| Formula | Symmetry | System | Theory | Remark | Result |
|---|---|---|---|---|---|
| 1H-WS2 monolayer, free-standing, with one top-side S point vacancy and one W atom | - | - | HSE06+rVV10 on r²SCAN+rVV10 geometries | not checked against measurements; from below, a trap on the path costs more to leave; assumes that the spin changes freely | Eb(top→bottom) through the sheet, referenced to the landing site 4.08 eV; through-layer migration barrier for an atom landing on the lower face, relative to its landing site 2.49 eV |
| TiSi | Pnma | free-standing 0.55 nm diameter [001] nanowire, 8 atoms per repeat, as Ti4Si4 | PBEsol on rescaled r²SCAN geometries | this method missed its lab check on elements' work functions; the density wasn't fully converged | Φ 4.08 eV |
| model ruthenium native oxide, disordered RuO2 on Ru(0001), OH density 3.8 per nm² | - | reaction OH* + Hacac → acac* + H2O (Hacac = acetylacetone (enol)), in-plane cell area 1.57 nm² | r²SCAN+rVV10 | an unconfirmed saddle; one patch of a glass that a learned potential made | Bader charge of the reacting H atom at the transition state 0.67 e |
| SiO2 | P3121 | α-quartz structure, in biaxial tension in (11-20), equal strains in the plane, free along its normal | PBEsol | - | average biaxial true stress at 0.8% equibiaxial strain 0.71 GPa; average biaxial true stress at 2% equibiaxial strain 1.76 GPa; average biaxial true stress at 3% equibiaxial strain 2.66 GPa; average biaxial true stress at 4% equibiaxial strain 3.56 GPa; average biaxial true stress at 4.5% equibiaxial strain 4.13 GPa; average biaxial true stress at 5% equibiaxial strain 5.04 GPa |